Calculated properties

With r2SCAN meta-GGA, we obtain for SrCaAuN (Cmcm) a net magnetization of 0.0 μ_B/atom.